1. interstitial H in amorphous In-Ga-Zn oxide (In:Ga:Zn = 4:1:1), mean over sites: HSE06 (remark: a learned potential made the glass; not checked against measurements) lowest single-hop barrier (charge +1, the proton moves to another O) 0.57 eV
2. otherwise H-passivated 4H-SiC(000-1), reaction N2(g) → N2* (addition to dangling bonds; one N atom bonds to each site) at two neighbouring top atoms (bare C and bare C), 0.98 nm² simulation cell: r2SCAN+rVV10 (remark: this method missed its lab check on barriers; a spin crossing wasn't calculated; its electronic state is in doubt) activation barrier (from the adsorbed state) 0.63 eV, transition-state energy (relative to the separated reactants) 0.51 eV, reverse barrier (from an intermediate) 0.66 eV, overall barrier (largest rise from any state to a later one) 0.63 eV
3. NH3 on a fluorinated monoclinic HfO2(001) slab with 7.6 F in bridging sites per nm², molecular adsorption, coverage 0.95 nm⁻²: RPA+rSE@PBEsol//r2SCAN+rVV10 (remark: not checked against measurements; one of several forms of this termination; the surface is metastable, as it has a lower form) adsorption energy (negative if bound) -1.57 eV
4. Cu substituting for W at the (114)[1-10] symmetric tilt grain boundary in C11b WSi2, substituting on the most open W site, one solute atom per 0.82 nm²: r²SCAN (remark: not checked against measurements) segregation energy from a substitutional site in bulk WSi2 (negative if bound) -1.38 eV